First-principles data

## CrMn2Ni [Fm-3m], +3.6% biaxial strain in the (001) plane
PBEsol+SOC results
remark: doubtful
magnetic moment: 1.0 μB per atom

## Ni9In2Sb [P-3m1]
LDA results
magnetic moment: 0.0 μB per atom

## PbRuTeO6 [P312]
r²SCAN+SOC results
magnetic moment: 0.2 μB per atom

## CoNi3 [C2/m]
HSE03 results
remark: doubtful: the cell isn't fully relaxed
magnetic moment: 1.1 μB per atom
measured: Co0.25Ni0.75 (alloy, fcc, Fm-3m): saturation moment per atom = 0.876 μB (298 K)

## MnFeZn4 [P4/mmm], -0.8% uniaxial strain along [100]
vdW-DF results
magnetic moment: 0.9 μB per atom

## LiLu2RuO6 [P21/c], -1.6% uniaxial strain along [010]
PBEsol results
magnetic moment: 0.3 μB per atom

## MnSiO3 (manganese(II) metasilicate) [Pmma]
LDA results
remark: not the ground state
magnetic moment: 1.0 μB per atom

## Rb2CrF5 [P4/mmm], +3% biaxial strain in the (001) plane
PBEsol results
magnetic moment: 0.0 μB per atom

## GeCu2O4 [C2/c], +1.2% uniaxial strain along [100]
PBEsol results
magnetic moment: 0.0 μB per atom

## VS2 (vanadium(IV) sulfide) [R3m], -3.6% uniaxial strain along [1-100]
HISS results
magnetic moment: 0.3 μB per atom

## MgCr2SnO6 [R3]
HISS results
magnetic moment: 0.6 μB per atom

## VOCl (vanadium oxymonochloride) [Pmmn]
MS1 results
magnetic moment: 0.7 μB per atom